Computed values

[r²SCAN] a-In–Ga–Zn–O with cation ratio In:Ga:Zn = 10:1:1, 15 O atoms (those within 4 Å of the defect) at an O vacancy holding one H (charge -1; as H on metal; the missing O was bonded to 2 In and 1 Ga; nearest metals In at 1.6 Å, In at 2.1 Å, Ga at 2.4 Å, Zn at 3.6 Å and In at 3.9 Å) (remark: not checked against measurements; a learned potential made the glass; it may ionize in a larger cell; metals trap two of the electrons, and in HSE06 such forms are almost never as stable as charge +1; without the cell's charged background, about 0.2 eV higher per unit of positive charge): mean initial-state chemical shift in O 1s binding energy with respect to the same sites in the defect-free host = -0.11 eV
[HSE06 on r2SCAN geometries] a-InGaO (In:Ga = 1:5), Ga atom (bonded to 4 O; 3.96 Å from the defect) at an O vacancy (charge 0; the missing O was bonded to 3 Ga; nearest metals Ga at 1.9 Å, Ga at 2.2 Å, Ga at 2.4 Å, Ga at 2.6 Å and Ga at 3.9 Å) (remark: such values missed their lab check; a learned potential made the glass): ⁷¹Ga quadrupolar coupling constant C_Q = 33.4 MHz
[HSE06 ΔSCF on r2SCAN geometries] amorphous In-Zn oxide (In:Zn = 1:2), In atom (neighbours O at 2.11, 2.15, 2.21 and 2.32 Å; H at 1.80 Å; nearest metal Zn at 3.01 Å; 1.8 Å from the defect) at an O vacancy holding two H (charge 0; as two H on metals; the missing O was bonded to 1 In and 3 Zn; nearest metals Zn at 1.9 Å, Zn at 2.0 Å, In at 2.1 Å, Zn at 2.7 Å and Zn at 2.9 Å) (remark: not checked against measurements; a learned potential made the glass): ΔEB(In 3d) with respect to the pristine-film In average = 0.16 eV
[optB88-vdW//rev-vdW-DF2] reaction AlH3(N(CH3)3)* → AlH2(N(CH3)3)* + H* on Al/Ni-terminated NiAl(110) precovered with 2.4 dmap per nm², 1.64 nm² cell, dmap: 1-dimethylamino-2-propoxide (remark: the same calculation in rev-vdW-DF2 missed its lab check on clean surfaces' barriers; the layer has a lower arrangement that the search missed; the clean surface's cell may differ in width): ΔΔE_TS (covered − clean, each vs. gas phase) = 0.05 eV
[LAK on r2SCAN geometries] amorphous In-Ga oxide (In:Ga = 1:2), O atom (bonded to 1 In and 2 Ga; 3.85 Å from the defect) at interstitial H (charge +1; as a hydroxyl; nearest metals Ga at 2.6 Å, Ga at 2.6 Å, Ga at 2.7 Å, Ga at 3.1 Å and In at 3.3 Å) (remark: such values missed their lab check; a learned potential made the glass; includes a lasting rearrangement of the glass): C_Q(¹⁷O) = 5.64 MHz
[PBEsol] Mg_4 cluster on α-cristobalite SiO2(101) (2.4 OSiMe3/nm², 2.4 OH/nm²), lowest-energy structure found, unreacted with the surface (remark: the same calculation in r2SCAN+rVV10 missed its lab check; an atom lies within the surface; may include a change of the surface itself; includes the cost of raising sunken adatoms to the surface; includes a change of depth between the clusters; a cluster changed between flat and heaped in this method; the flat form isn't level): dissociation energy for loss of one atom as an isolated adatom = 0.76 eV
[rev-vdW-DF2] HCl on PF3-precovered (2.9 nm⁻²) Ni-terminated δ-Ni2Si(100), b<a<c, cell cross-section 1.05 nm^2: shortest Cl-Ni distance (adsorbate Cl, surface Ni) = 2.31 angstrom, adsorbate Cl–H bond length = 1.30 angstrom
[harmonic transition-state theory on RPBE//rev-vdW-DF2] SiH2I2(a) → SiHI2(a) + H(a) on Si-terminated NbSi2(10-12) predosed to a coverage of 5.2 I atoms/nm², cell cross-section 1.53 nm^2 (remark: the surface itself rearranges; any barrier to entering the layer is left out): log10 of the reactive sticking probability at 300 °C, assuming no blocking by the layer = -16.9
[r²SCAN] copper (Cu) (Fm-3m), cleavage along a (100) plane doped with Mo at Cu sites, 3.92 Mo atoms/nm² (1 per 4 primitive in-plane cells), charge-neutral supercell, cleavage plane between atomic layers 1.79 Å apart, Mo in the crystal prior to cleavage: partial charge on molybdenum from Bader analysis = 0.52 e, nearest Mo–Cu separation = 2.527 angstrom
[rev-vdW-DF2] solid Ta(iPr-guan)(C5Me5)(NtBu), molecular crystal, space group P21/c, 4 formula units per primitive cell: density = 1.491 g/cm³, unit-cell length along the unique axis = 14.978 angstrom
[r2SCAN+rVV10] antipolar orthorhombic (Pbca) HfO2 with Ba on 6.25% of the cation sites and compensating vacancies on 3.12% of the O sites, clamped to the polar phase's (001) plane at +2% biaxial strain, in its own lowest orientation, one quasi-random Hf30Ba2O62 cell: Q_Bader(Ba), mean = 1.54 e, Q_Bader(Hf), mean = 2.72 e, Q_Bader(O), mean = -1.36 e
[r2SCAN ΔSCF on r2SCAN+rVV10 geometries] hydroxyl-terminated alpha-Al2O3(0001) with 5.1 terminal and 5.1 bridging OH groups per square nanometer, C atom (in C2H8N, which has no bond to the surface; bonded to 3 H and N; one of 2 alike) of reacted HNMe2 (turned into C2H8N (with H from the slab, with no bond to the surface)), θ = 0.73 nm⁻² (remark: other products may be lower): C 1s core-level binding energy (CLBE, from the surface's pre-adsorption vacuum level, aligned to one measured peak) = 292.56 eV
[r2SCAN + one-dimensional multiphonon theory with HSE06 coupling] wurtzite AlN (P63mc), C on N's site next to a vacancy of Al, net spin 0 μB at charge 0 and 1 μB at charge -1, in a metastable form at charge -1 (remark: it has rearranged away from the named sites; one charge is never the lowest (negative U); the same atoms are lower as another defect; depends on where the coupling is taken; such values missed their lab check badly, and real capture can be far faster): direct MPE electron capture cross section at 300 K (initial charge 0) = 5e-16 cm²
[r2SCAN+rVV10] Si(111), with one OH on each top Si atom, reaction O-H* + Ti(NMe2)4 → O-Ti(NMe2)3* + HNMe2 (first ligand exchange), slab area 1.15 nm² per cell: difference in surface-normal dipole per cell, reacted surface without any gaseous product minus the step's starting surface (positive towards the vacuum) = 0.23 e Å
[binary-encounter-Bethe (BEB) theory on Hartree-Fock orbitals with an ωB97M-V threshold] gaseous BH3(PH3), name: trihydrido(phosphine)boron (remark: this method missed its lab check): maximum total electron ionization cross section σ_max = 8.20 Å²
[r2SCAN+rVV10] antipolar orthorhombic (Pbca) ZrO2 with N on 3.12% of the anion sites and compensating vacancies on 1.56% of the O sites, clamped to the polar phase's (111) plane at +2% biaxial strain, in its own lowest orientation, Zr32O61N2 cell: ECN of Zr = 6.7, mean interatomic distance from Zr to its bonded neighbors = 2.163 angstrom, ECN of O = 3.4, mean interatomic distance from O to its bonded neighbors = 2.162 angstrom, ECN of N = 3.8, mean interatomic distance from N to its bonded neighbors = 2.141 angstrom